DFT results

ordered In<sub>0.25</sub>Al<sub>0.75</sub>As (space group P-43m), molybdenum interstitial, alloy with an ordered atomic arrangement by DD-RSH-CAM => distance from the Mo atom to its nearest neighbour, Al (charge +3) 2.73 Å, distance from the Mo atom to its nearest neighbour, Al (charge +2) 2.60 Å, distance from the Mo atom to its nearest neighbour, Al (charge +1) 2.57 Å, distance from the Mo atom to its nearest neighbour, Al (charge 0) 2.55 Å